Within PBEsol ΔSCF on r²SCAN+rVV10 geometries, an N atom (bonded to 2 C and Sn, and to Cu of the surface; one of 2 alike) of intact adsorbed Sn(NMe2)4 on bare Cu(111) (coverage 0.67 per nm²) (remark: not checked against measurements; partly dissociated, with a bond stretched by over 18%; at best metastable, as a reacted form is lower) is found to have a N 1s BE shift vs. N bonded to 2 C and Sn in Sn(NMe2)4(g) (WF of adsorbate-free surface added) of -1.23 eV.
Within r²SCAN+rVV10, the etch step CF4(g) → CF3 (on 1 O and 1 Ti) + F (on 1 Ti), with the surface's Ti-O parted (CF4 breaking its C-F bond) on clean anatase TiO₂ (001) slab (A = 1.28 nm² per surface cell) (remark: the saddle covers only a later part of the step; the surface is metastable, as it has a lower form) is found to have a F-C separation at the saddle point (bond broken in the reaction) of 1.94 angstrom and a lower bound on the barrier's imaginary frequency along the reaction coordinate at the transition state of 334 1/cm.
The reaction O-BEt2* + NH3 → O-BEt(NH2)* + C2H6 (co-reactant's ligand exchange; following O-H* + BEt3 → O-BEt2* + C2H6; the grafted B is bonded to one O of the surface) on α-cristobalite SiO₂(101) with a single-silanol density of 4.9 nm⁻² (lateral cell size 1.63 nm²) was studied in HSE06-D3(BJ)//r²SCAN+rVV10, where its calculated band gap of the thin slab before the reaction step (surface states included) equals 6.27 eV, its vacuum-referenced highest occupied level of the unreacted slab equals -7.50 eV, its slab LUMO energy relative to vacuum before the reaction step equals -1.24 eV, its calculated electronic gap of the thin slab model with its surface states in the TS structure equals 6.17 eV, its calculated energy gap of the reacted thin slab including surface states once any gaseous product has left equals 6.65 eV and its E_HOMO − E_vac of the slab after the reaction step with any gaseous product removed equals -7.82 eV.
Within RPBE + harmonic transition-state theory on rescaled rev-vdW-DF2 geometries and vibrations, nitrogen ingress at the stepped (211) face of iridium (N_ads → N_sub for the weakest-bound of 4 adatoms per cell (5.5 atoms nm⁻²), minimum-energy sites, subsurface site taken within the first 2.15 Å, coadsorbates staying on the surface) (remark: not checked against measurements; metastable, as a structure with two adatoms bonded lies lower) is found to have a rate constant at 200 °C expressed as log₁₀(k/s⁻¹) of -10.5, a rate constant at 300 °C expressed as log₁₀(k/s⁻¹) of -6.4 and a rate constant at 400 °C expressed as log₁₀(k/s⁻¹) of -3.6.